Simulation summary

Formula, Space group, System, Functional, Result
La2Pd4Ga3Al3, P6/mmm, -, PBEsol, elastic constant C33 210.3 GPa; elastic constant C44 55.27 GPa
hexagonal AsTi, P6₃/mmc, initialized in the P63/mmc phase, r2SCAN, elastic constant C33 217.6 GPa; elastic constant C44 119.6 GPa; Poisson's ratio (Hill average) 0.239; longitudinal speed of sound in a polycrystal 6.302 km/s; transverse speed of sound in a polycrystal 3.691 km/s; elastic Debye temperature 471.1 K
trigonal AlCu₂GaO₄, P-3m1, -, PBE, elastic constant C33 485.9 GPa; elastic constant C44 33.79 GPa; Poisson's ratio (Hill average) 0.313; longitudinal speed of sound in a polycrystal 6.725 km/s; transverse speed of sound in a polycrystal 3.508 km/s; elastic Debye temperature 528.0 K
tetragonal LaNaO₆Zr₂, P4/mmm, under 12 GPa, PBE, elastic constant C33 397.7 GPa; elastic constant C44 44.53 GPa
tetragonal BaO₂Sn, P4mm, -, PBEsol, elastic constant C33 43.11 GPa; elastic constant C44 37.68 GPa
Ga2AlP3, I-4m2, on the lattice of Ga2AlAs3, PBE, elastic constant C33 86.45 GPa; elastic constant C44 50.07 GPa; Poisson's ratio (Hill average) 0.119; longitudinal speed of sound in a polycrystal 5.712 km/s; transverse speed of sound in a polycrystal 3.758 km/s; elastic Debye temperature 426.5 K
GaAlP2, P-4m2, -, r2SCAN, elastic constant C33 139.5 GPa; elastic constant C44 69.22 GPa
CdI2-type Se₂Sn, -, -, PBE+D3(BJ), elastic constant C33 30.87 GPa; elastic constant C44 10.78 GPa
tetragonal Al₃La₂O₉Y, P4/mmm, -, PBE, elastic constant C33 336.4 GPa; elastic constant C44 147.0 GPa; Poisson's ratio (Hill average) 0.227; longitudinal speed of sound in a polycrystal 7.779 km/s; transverse speed of sound in a polycrystal 4.621 km/s; elastic Debye temperature 689.2 K
hexagonal ordered In₀.₅Ga₀.₅Se, P-6m2, -, PBE+D4, elastic constant C33 20.16 GPa; elastic constant C44 11.75 GPa
tetragonal BiIn, P4/nmm, -, WC, elastic constant C33 41.45 GPa; elastic constant C44 28.16 GPa
trigonal HfMo₄N₆Zr, P312, -, PBEsol, elastic constant C33 766.3 GPa; elastic constant C44 264.8 GPa; Poisson's ratio (Hill average) 0.234; longitudinal speed of sound in a polycrystal 7.944 km/s; transverse speed of sound in a polycrystal 4.681 km/s; elastic Debye temperature 707.4 K